crystal, symmetry, case, method, remark, result
W3MoS8, P-6m2, (10-16) surface, r2SCAN+rVV10, may be polar, surface energy σ 1.41 J/m2
bismuth copper nickel oxide BiCu3Ni4O12, "Im-3, No. 204", -, "Meep, on r2SCAN", -, wire grid polarizer contrast ratio at 248 nm 13.4 dB; WGP transmission T (λ = 248 nm) 45 %
N2O3Zr8, "C2/m, No. 12", -, r2SCAN, -, volumetric mass density 6.93 g/cm^3; energy above the lowest-energy combination of other phases 56 meV atom⁻¹; atomisation energy per atom 6.83 eV atom⁻¹; D(E_F) 0.30 per eV per atom
lanthanum mercury oxide La3HgO, "Imma, No. 74", -, r2SCAN+rVV10, -, volumetric mass density 8.26 g/cm^3; energy above the lowest-energy combination of other phases -7 meV atom⁻¹; atomisation energy per atom 4.78 eV atom⁻¹; D(E_F) 0.52 per eV per atom
neodymium rhodium germanide NdRhGe3, "I4mm, No. 107", (100) surface, r2SCAN, -, vacuum work function 4.11 eV
yttrium scandium telluride YSc2Te, "Cmcm, No. 63", -, r2SCAN+rVV10, -, average volume per atom 25.4 Å³ per atom
Ge3P4, "I-42m, No. 121", -, r2SCAN, -, bulk modulus B_0 58 GPa
Mg4SSe2Te, "P-4m2, No. 115", -, r2SCAN, -, "lattice thermal conductivity κ_a at room temperature from r2SCAN BTE calculations 12.36 W/mK; component of the lattice thermal conductivity tensor along b at room temperature (DFT-r2SCAN, BTE) 12.36 W/mK; lattice thermal conductivity along [001] at room temperature obtained by solving the BTE with r2SCAN force constants 6.86 W/mK; phonon MFP at 50% of cumulative κ_L at room temperature from the Boltzmann transport equation with r2SCAN 59.2 nm; r2SCAN-BTE orientationally averaged lattice thermal conductivity at room temperature in the isotopically pure limit 11.14 W/mK; four-phonon contribution to the total scattering rate of heat-carrying phonons at room temperature (r2SCAN) 12 %"
gadolinium magnesium oxide Gd2MgO4, "Pnma, No. 62", -, r2SCAN, without LO-TO splitting, maximum zone-center phonon frequency (no LO-TO splitting) 678 cm-1
barium bismuth scandium oxide Ba2BiScO6, "Fm-3m, No. 225", (311) surface, r2SCAN, may be polar, surface energy σ 1.12 J/m2
wolframite-type ScNbO4, P2/c, -, r2SCAN with independent particles and HSE06's gap, -, Abbe number 30.9; polarization-dependent absorption edge shift 0.14 eV; IPA optical dielectric constant 4.65; photovoltaic efficiency limit for an absorber thickness of 500 nm 0.0 %; absorption coefficient at 589 nm 0.00 per μm
rubidium potassium indium fluoride Rb2KInF6, "Fm-3m, No. 225", -, DD-r2SCANH with spin-orbit coupling, -, calculated E_gap 11.25 eV
SSb2Sc3, "P-3m1, No. 164", -, r2SCAN+rVV10, -, magnetization M 0.00 μB/atom
Zn2NI, Pnma, -, G0W0 with spin-orbit coupling, -, calculated E_gap 3.18 eV
CrB-type ScSi, "Cmcm, No. 63", "wavelength: 250, thickness: 10", "PBEsol, from the optical spectrum", -, free-carrier plasma energy 3.94 eV
gadolinium tin iodide Gd2SnI2, "P-3m1, No. 164", -, r2SCAN+rVV10, -, "phonon MFP at 50% of cumulative κ_L at room temperature from the Boltzmann transport equation with r2SCAN 33.4 nm; four-phonon contribution to the total scattering rate of heat-carrying phonons at room temperature (BTE, r2SCAN) 10.9 %"
GdSbTe3, "R3m, No. 160", -, HSE06, -, calculated E_gap 1.10 eV
intermetallic MnPd4Au3, "I4/mmm, No. 139", -, r2SCAN, -, average volume per atom 15.8 Å³ per atom
MnO6SbSr2, "I4/m, No. 87", -, r2SCAN, the magnetic order is undecided, magnetization M 0.40 μB/atom
intermetallic Li2Cu7Ga3, "I4/mmm, No. 139", -, r2SCAN, -, magnetization M 0.00 μB/atom
LuWN2, Pnma, -, Boltzmann equation in r2SCAN+rVV10, "without scattering by electrons; metallic, and in good metals electrons carry most of the heat; the lattice part leaves out scattering by electrons, so may be too high", "lattice thermal conductivity anisotropy ratio κ_max/κ_min at room temperature (BTE, r2SCAN) 1.68; minimum over directions of the lattice thermal conductivity κ_l at room temperature from r2SCAN Boltzmann transport 21.10 W/mK; average κ_L at room temperature (BTE, r2SCAN) 26.22 W/mK; average lattice thermal conductivity at room temperature for a grain size of 20 nm (r2SCAN+rVV10) 6.73 W/mK"
terbium gallium oxide TbGaO3, "Pnma, No. 62", -, r2SCAN+U, -, average volume per atom 11.0 Å³ per atom
iron silicide Fe2Si3, "P-3m1, No. 164", -, r2SCAN, -, calculated E_gap 0.00 eV
intermetallic Sr3Ir, "Cmcm, No. 63", -, G0W0 from r2SCAN, -, G0W0 electron lifetime at 2 eV 3.8 fs; inelastic mean free path of electrons at 2 eV from one-shot GW 1.0 nm; inelastic mean free path of electrons at 5 eV from one-shot GW 0.3 nm; G0W0 quasiparticle lifetime of holes 2 eV below the Fermi level 5.0 fs; hot-hole inelastic mean free path λ_h at 2 eV from one-shot GW 0.5 nm
As2MnO2Sr2Zn2, "I4/mmm, No. 139", -, r2SCAN, -, average volume per atom 17.7 Å³ per atom
Ge3Mg2O8, "P6_3mc, No. 186", -, r2SCAN+U, -, average volume per atom 10.3 Å³ per atom
Al4C2SSe, "P3m1, No. 156", -, G0W0 with the Bethe-Salpeter equation (from r2SCAN), -, energy of the lowest-lying direct excitonic state at the G₀W₀+BSE level 4.20 eV; calculated exciton binding energy included in the optical gap 0.26 eV
barium iridium oxide Ba7Ir6O19, "C2/m, No. 12", -, r2SCAN, -, attenuation length at a wavelength of 30.4 nm from time-dependent DFT 17.3 nm; attenuation length at a wavelength of 58.4 nm from time-dependent DFT 5.1 nm; reflectance at a wavelength of 30.4 nm from time-dependent density functional theory 1.74 %; reflectance at a wavelength of 58.4 nm from time-dependent density functional theory 15.1 %
rubidium gadolinium bromide Rb3GdBr6, "C2, No. 5", -, r2SCAN, -, bulk modulus B_0 7 GPa
Ba3Ge2N2(11-1) surface, "P2_1/m, No. 11", -, r2SCAN+rVV10, -, surface energy σ 0.75 J/m2
barium platinum oxide Ba4PtO6, "R-3c, No. 167", -, G0W0 with spin-orbit coupling, -, calculated E_gap 3.73 eV
N3PZn2, "Cmc2_1, No. 36", "temperature: 600, bands: hse06, doping: 19", "Boltzmann transport at a constant relaxation time (r2SCAN's bands fitted to HSE06's, with spin-orbit coupling)", -, "CRTA Seebeck coefficient α at 600 K for 10¹⁹ cm⁻³ electron doping -252 uV/K; m*_cond (10¹⁹ electrons/cm³, 600 K) 0.36 m0; n-type complexity factor N_v*K* at 600 K and n = 10¹⁹ cm⁻³ 0.9; n-type PF_max (600 K, τ = 10 fs) 6.6 μW/(cm K²); doping-optimised n-type power factor along the most favourable axis at 600 K for a 10 fs scattering time 7.1 μW/(cm K²); n-type PF_best/PF_worst at 600 K and the optimal doping for the best axis 1.2"